anion-doped polar o-Hf0.5Zr0.5O2 with 3.12% of the anion sites occupied by N and 1.56% of the O sites vacant as charge compensation, clamped to the polar phase's (111) plane at +2% biaxial strain, in its own lowest orientation, one quasi-random Hf16Zr16O61N2 cell by r2SCAN (remark: not checked against measurements) → shortest edge length of the pseudo-cubic unit cell 5.096 Å, intermediate pseudocubic lattice constant 5.123 Å, max(a_pc, b_pc, c_pc) 5.319 Å